Calculated properties

1. SiO2 (amorphous, surface OH: 4.1 nm⁻²), band of the O-H stretch of hydrogen-bonded OH bonded to Si (the highest in wavenumber of 3 such; one mode per cell) at the reacting site after the step O-H* + SiMe3(OMe) → O-SiMe2(OMe)* + CH4, supercell cross-section 1.5 nm²: GGA-PBEsol (remark: not checked against measurements; one small patch, and a learned potential made the glass; the product may have lower forms; rough, from few k-points) infrared band strength per cell, summed over the two in-plane axes 760 km/mol
2. individual Ru adatom at the Ag(111) B-step with triangular microfacets: transition-state theory on RPBE with r2SCAN+rVV10's prefactor (remark: the same calculation in r2SCAN+rVV10 missed its lab check on barriers; the adatom is metastable, as it's lower once it enters or rearranges the surface; the prefactor is assumed, and may be tenfold off; only a scale, as the barrier is under 3 kT) push-out rate per path for descending the step at 25 °C 1.1e+12 s⁻¹, push-out rate per path for descending the step at 100 °C 1.2e+12 s⁻¹, push-out rate per path for descending the step at 250 °C 1.3e+12 s⁻¹, push-out rate per path for descending the step at 400 °C 1.4e+12 s⁻¹
3. gas-phase ligand exchange PtH(CH3)2Cp + BH3 → PtH2(CH3)Cp + BH2CH3: CCSD(T)//ωB97X-D3(BJ) (remark: not checked against measurements) ΔHr(T = 298 K) -70.4 kJ mol⁻¹
4. Ge(110) with a monolayer of H (one on each outermost Ge atom), etch step (*Ge)(*GeH)2Ge(NH2) + HF(g) → (*Ge)(*GeH)GeF(NH2) + *GeH2 (HF breaking the Ge-Ge chain bond), supercell cross-section 1.36 nm²: transition-state theory on RPBE//r2SCAN+rVV10 (remark: r2SCAN+rVV10 missed its lab check on barriers) log10 of the reaction rate per free site in s⁻¹ from the gas phase at 1 Torr and 25 °C -29.8, log10 of the reaction rate per free site in s⁻¹ from the gas phase at 1 Torr and 250 °C -15.9, log10 of the reaction rate per free site in s⁻¹ from the gas phase at 1 Torr and 600 °C -8.4, base-10 logarithm of the first-order rate constant in s⁻¹ for reaction of the adsorbed reactant at 25 °C -25.8, base-10 logarithm of the first-order rate constant in s⁻¹ for reaction of the adsorbed reactant at 250 °C -9.3, base-10 logarithm of the first-order rate constant in s⁻¹ for reaction of the adsorbed reactant at 600 °C -0.5
5. the reaction Ti(N(CH3)2)2Cl2* → Ti(N(CH3)2)Cl2* + N(CH3)2* on Si/Ti-terminated Ti5Si3(0001): harmonic transition-state theory on optB88-vdW//rev-vdW-DF2 (remark: the same calculation in rev-vdW-DF2 missed its lab check on barriers; the program warned about an electronic state; the barrier may be far too high, as the path may not begin at the reactant's lowest pose; it probably has a faster way to split) log10 of the forward rate coefficient in s⁻¹ at 200 °C 6.8, log10 of the forward rate coefficient in s⁻¹ at 300 °C 7.8, log10 of the forward rate coefficient in s⁻¹ at 400 °C 8.6, log10 kb (s⁻¹ per site, unit coverages) at 300 °C -0.2, log10 of the reaction probability per gas-surface collision at 300 °C 0.0
6. the reaction HF* → F* + H* on Al/Ir-terminated IrAl(110) precovered with 11.7 F per nm², 1.02 nm² cell: r2SCAN+rVV10//rev-vdW-DF2 (remark: the same calculation in rev-vdW-DF2 missed its lab check on clean surfaces' barriers; the layer has a lower arrangement that the search missed; the surface itself rearranges; counts from the reactant's rearranged layer; the top may be too high, as its layer is in a higher form than the reactant's; may include a further rebuilding of the surface) transition-state energy relative to that on the clean surface, both referenced to the gas phase 0.01 eV
7. As at the Σ3 (111)[1-10] symmetric tilt grain boundary in fcc Cu, one solute atom per 0.66 nm²: r²SCAN (remark: this method missed its lab check) E_seg at the most favorable segregation site, relative to a substitutional site in bulk Cu (negative if bound) -0.02 eV
8. TaC [Fm-3m], free-standing 0.63 nm thick (110) film, 4 atomic layers, 300 K, current along [1-10]: PBEsol on rescaled r2SCAN geometries (remark: not checked against measurements) ballistic conductance per unit width at E − EF = -0.2 eV 6.27 G₀/nm, ballistic conductance per unit width at E − EF = -0.1 eV 6.30 G₀/nm, ballistic conductance per unit width at E − EF = +0.1 eV 5.99 G₀/nm, ballistic conductance per unit width at E − EF = +0.2 eV 5.70 G₀/nm